[rev-vdW-DF2] H interstitial inside the layer of free-standing monolayer 2H-MoS2 (remark: the same atoms are lower as another defect; not checked against measurements): binding energy of the free neutral atom to the sheet (positive if bound) = 0.67 eV